DFT results

FeCu2Al3 in P4/mmm
functional: r2SCAN meta-GGA
second-order elastic constant C11: 216 GPa
second-order elastic constant C12: 100 GPa
second-order elastic constant C13: 96.6 GPa
second-order elastic constant C33: 197 GPa
second-order elastic constant C44: 121 GPa
second-order elastic constant C66: 133 GPa

GaV4N2S in P-6m2
functional: r2SCAN meta-GGA
occupation n_2p per N atom: 4.2
occupied N 2p band center relative to the Fermi level: -5.95 eV
occupation n_3p per S atom: 4.6
occupied S 3p band center relative to the Fermi level: -5.23 eV

Ni2AuZn in P4/mmm
functional: r2SCAN meta-GGA
absolute value of the spin moment μS at the Ni site (SOC included): 0.40 Bohr magnetons
net μ_spin (SOC): 0.72 μB per formula unit

La4Pd3Ge in Pmm2, #25
functional: r2SCAN meta-GGA
E_f: -0.86 eV/atom

Rh2VO6 in P321, #150
functional: r2SCAN meta-GGA
mean Bader charge on rhodium atoms: 1.62 e
mean Bader charge on vanadium atoms: 2.31 e
mean Bader charge on oxygen atoms: -0.92 e

Sc3Te2Se2 in C2/m, #12
functional: r2SCAN+rVV10
Sc 3d partial density of states at the Fermi level per eV per Sc atom: 0.82
Te 5s partial density of states at the Fermi level per eV per Te atom: 0.003
Te 5p partial density of states at the Fermi level per eV per Te atom: 0.063
Se 4p partial density of states at the Fermi level per eV per Se atom: 0.061

TlPuSbO6 in Cm, #8
functional: r2SCAN meta-GGA
calculated Eg (direct): 0.65 eV
calculated band gap with SOC: 0.49 eV

Na2HgIn2Br6 in C2/m, #12
functional: r2SCAN+rVV10
band center ε_4p − E_VBM of occupied Br states: -2.16 eV

TlPbBr2Cl in Cmcm
functional: r2SCAN+rVV10
occupation n_4p per Br atom: 5.4
band center ε_4p − E_VBM of occupied Br states: -1.59 eV
occupation n_3p per Cl atom: 5.5
band center ε_3p − E_VBM of occupied Cl states: -2.17 eV

ScAg2Au8 in C2/m, #12
functional: r2SCAN meta-GGA
volume: 17.6 Å³ per atom

Cs4Ce3PuSe8 in R-3m, #166
functional: r2SCAN+rVV10
Pu magnetic moment: 4.84 Bohr magnetons

KCoNpCl6 in P312, #149
functional: r2SCAN+U+rVV10
electron DOS mass mde: 15 m_e
CB effective density of states at room temperature: 1.4e+21 cm⁻³
ΔE to next CB (same spin): 0.54 eV
effective mass (holes): 34 m_e
density of states effective mass of holes: 13 m_e
effective density of states in the valence band at room temperature: 1.2e+21 cm⁻³

V(OH)F in P212121, #19
functional: r2SCAN+U
electron effective mass m*: 0.52 m_e

Ni5SbSe2 in I4/mmm, #139
functional: r2SCAN+rVV10
second-order elastic constant C11: 150 GPa
second-order elastic constant C12: 32.9 GPa
second-order elastic constant C13: 31.1 GPa
second-order elastic constant C33: 66.1 GPa
second-order elastic constant C44: 26.6 GPa
second-order elastic constant C66: 32.0 GPa

C15H11AgCl3N5O3 in P-1, #2
functional: r2SCAN+rVV10
compression modulus: 20 GPa

NiNF in P-3m1, #164
functional: r2SCAN+rVV10
compression modulus: 73 GPa